Calculated properties

Crystal	Space group	Theory	Result
Ti9C2O4	P-3c1	r2SCAN meta-GGA	ε″ (interband, 3 eV) 16; ε″ (interband, 5 eV) 6.6
Rb5Nb3OF18	I4cm	r2SCAN meta-GGA	average partial charge on rubidium by Bader partitioning 0.93 e; average partial charge on niobium by Bader partitioning 3.11 e; average partial charge on oxygen by Bader partitioning -1.12 e; average partial charge on fluorine by Bader partitioning -0.72 e
indium tin telluride (In9SnTe6)	I4/m	r2SCAN+rVV10	density of states at the Fermi level with spin-orbit coupling 0.29 per eV per atom
Hf6CN5	C2/m	r2SCAN meta-GGA	reflectance at 450 nm 70 %; reflectance at 550 nm 89 %; reflectance at 633 nm 92 %; reflectance at 650 nm 92 %
CsMnS3	P-1	r2SCAN+rVV10	calculated E_gap 0.0 eV
C20H20MnN2O8	P-1	r2SCAN+rVV10	energy above the ground-state hull 194 meV atom⁻¹; energy of cohesion 5.03 eV per atom; mass per unit volume 1.72 g cm⁻³
intermetallic Sr2Pd3Bi4	Fmmm	r2SCAN+rVV10	CIE 1976 lightness 75; CIELAB a* 2; colour coordinate b* -1; chroma C* 2
C4H9CuNO3	P21/c	r2SCAN+rVV10	C 2p orbital occupancy per atom 2.6; mean energy of the filled carbon 2p states measured from the valence band edge -5.99 eV; O 2p orbital occupancy per atom 4.8; mean energy of the filled oxygen 2p states measured from the valence band edge -4.15 eV
intermetallic Ta5Ru3	Cmmm	r2SCAN meta-GGA	heat of formation -0.4 eV per atom
Rb4PoO4	P-1	r2SCAN meta-GGA	energy above the ground-state hull 0.0 meV atom⁻¹; energy of cohesion 3.21 eV per atom; mass per unit volume 4.83 g cm⁻³; formation enthalpy with spin-orbit coupling -1.311 eV per atom
potassium uranium sulfide (KUS2)	R-3m	r2SCAN+rVV10	ε″ (interband, 3 eV) 0.22; ε″ (interband, 5 eV) 5.0
intermetallic LaNiIrSn2	P4/nmm	r2SCAN meta-GGA	interband ε_2 averaged over 800–2500 nm 26
intermetallic Pd2Pt5Zn	I4/mmm	r2SCAN meta-GGA	shear modulus G 72.3 GPa; Young's modulus of elasticity 196 GPa; ν 0.36; mass per unit volume 17.5 g cm⁻³; bulk modulus B 231 GPa; elastic anisotropy (universal index) 0.58
Y6InAs2Te3	C2/m	r2SCAN+rVV10	CIE 1976 lightness 60; CIELAB a* 2; colour coordinate b* -4; chroma C* 4
La6IrIn2	P-62m	r2SCAN meta-GGA	saturation magnetization 0.033 T; spin polarisation P(E_F) 23 %
strontium lanthanum nickel oxide (SrLa3Ni2O8)	Amm2	r2SCAN+U	effective electron mass in the b direction 0.82 m0; conduction-band effective mass along a 1.7 m0; m_e* along c 11 m0